* Nb5HfC6 (C2/m, monoclinic), isolated As impurity: r²SCAN C-site substitutional solution enthalpy of As 2.72 eV, heat of solution of arsenic on the carbon sublattice at the solubility limit 3.15 eV, relaxation volume of As on the C site 13.8 Å^3